First-principles data

Zr3AlC2 MAX phase (P63/mmc), selenium atom occupying a carbon lattice site, substitution level 1/12 | DFT (PBEsol) | electronic DOS in a window of about ±0.4 eV centered on the Fermi energy: 0.322 states/eV per atom
ZrMoSi4C6 (Pmm2), neutral vacant silicon site (site 2 of 4), cell size N_atoms = 48 | DFT (PBEsol) | electronic DOS in a window of about ±0.4 eV centered on the Fermi energy: 0.246 states/eV per atom
IrRhGe4 (I41/amd) | r2SCAN-L | electronic DOS in a window of about ±0.4 eV centered on the Fermi energy: 0.415 states/eV per atom
Mg5Ga4Al4 (P-1) | DFT (PBEsol) | electronic DOS in a window of about ±0.4 eV centered on the Fermi energy: 0.391 states/eV per atom